Compound & Case & Method & Remark & Largest displacement of O from its ideal site [Å] \\
\hline
anatase-phase TiO$_2$ in which 1 Ga and 1 V replace Ti atoms in a cell of 16 formula units & lowest arrangement found, stress-free, space group P1 & r²SCAN+rVV10 & not checked against measurements & 0.15 \\
(001)-oriented BaTiO$_3$/BaSnO$_3$ perovskite superlattice & 2 and 2 cation planes in turn, stress-free, space group Amm2 & r²SCAN+rVV10 & not checked against measurements & 0.12 \\
perovskite CaTiO$_3$ with 1 Ca replaced by Pb in a supercell of 8 formula units & stress-free, space group Pm & r²SCAN+rVV10 & not checked against measurements & 0.45 \\